Simulation summary

Compound	Space group	Functional	Result
Ra2Sr2Sb2O	I4/mmm	r²SCAN+rVV10	average QTAIM charge of Ra 1.33 e; average QTAIM charge of Sr 1.41 e; average QTAIM charge of Sb -1.97 e; average QTAIM charge of O -1.54 e
Ca(AsF3)(AsF6)2	P212121	r2SCAN	average electron effective mass 3.10 m_e
SrMo<sub>3</sub>O<sub>6</sub>(PO<sub>4</sub>)<sub>2</sub>	P2<sub>1</sub>/m, #11	r²SCAN+U	n(Mo 4d) per atom summed over filled states 3.5; band center ε_4d − E<sub>VBM</sub> of occupied Mo states -4.99 eV; n(P 3p) per atom summed over filled states 1.0; band center ε_3p − E<sub>VBM</sub> of occupied P states -6.69 eV; n(O 2p) per atom summed over filled states 4.9; band center ε_2p − E<sub>VBM</sub> of occupied O states -4.04 eV
Au2Bi2Sb	R-3m	r²SCAN+rVV10	Im ε<sub>inter</sub> at ħω = 0.5 eV 127; Im ε<sub>inter</sub> at ħω = 0.75 eV 102; Im ε<sub>inter</sub> at ħω = 1 eV 60; Im ε<sub>inter</sub> at ħω = 1.25 eV 34; Im ε<sub>inter</sub> at ħω = 1.5 eV 33; Im ε<sub>inter</sub> at ħω = 2 eV 17